Simulation summary

Ba2KO6At in #148 was studied in HSE06 hybrid DFT, where its formation energy equals -1.64 eV per atom.
Within r²SCAN+rVV10, Mo2WHfSe8 in #5 is found to have a min. optical phonon freq. at Γ (imag. as negative) of 25.18 cm^-1.
ZnLu2C in #194 was studied in PET-OMat-S (machine-learned potential), where its compression modulus equals 70 GPa.
Within HSE06 hybrid DFT, B4N2PAs in #25 is found to have a CBM effective mass of 0.30 m₀.
CrV5 in #123 was studied in HISS, where its calculated electronic band gap equals 0.00 eV.
Within r2SCAN meta-GGA, ScSbO4 in #14 is found to have a CBM effective mass of 0.48 m₀.
Zn2BeSTe2 in #186 (+1.5% biaxial strain parallel to (11-20)) was studied in r2SCAN meta-GGA, where its min. optical phonon freq. at Γ (imag. as negative) equals 30.80 cm^-1.
Within PET-MAD-S 1.6 (machine-learned potential), AlZnMo4C2 in #187 is found to have a polycrystalline shear modulus in the Voigt-Reuss-Hill approximation of 94.15 GPa, a polycrystalline Young's modulus (Hill) of 237.1 GPa, an elastic tensor component C11 of 267.1 GPa, an elastic tensor component C12 of 87.10 GPa, an elastic tensor component C13 of 121.3 GPa and an elastic tensor component C33 of 291.5 GPa.
Within r²SCAN+rVV10, RuHfZr4 in #123 is found to have an electronic density of states near the Fermi level (within about 0.2 eV) of 0.963 states/eV per atom.
BaCu2Sn2 in C2/m was studied in r²SCAN+SOC, where its average volume per atom equals 24.4 Å3/atom.
Within DFT (PBEsol), SnTi2LaC in #123 (remark: without LO-TO splitting) is found to have a highest-frequency Γ mode without LO–TO splitting of 515 cm^-1.
GaCu3Mg4 in #123 was studied in MS-B86bl (remark: doubtful: it includes the strain energy of another functional's geometry), where its formation energy equals -0.10 eV per atom.
ZnFe3 in #187 was studied in DFT (PBEsol), where its min. optical phonon freq. at Γ (imag. as negative) equals 103.5 cm^-1.
Within PBEsol+SOC, TiSc2Se4 in #65 is found to have an electronic density of states near the Fermi level (within about 0.2 eV) of 0.613 states/eV per atom, a largest on-site spin moment of 0.558 μ_B and a maximum on-site orbital magnetic moment (absolute value) of 0.013 μ_B.
Mg4CsPAs2 in #123 (+2% biaxial strain parallel to (100)) was studied in DFT (PBEsol), where its min. optical phonon freq. at Γ (imag. as negative) equals 33.54 cm^-1.
Within DFT (PBEsol), Ge2PN3 in #4 (remark: doubtful: the cell and its end members may not have kept one structure) is found to have a mixing energy relative to GeN2 and GeP2 in the Pa-3 structure of 203.0 meV/atom.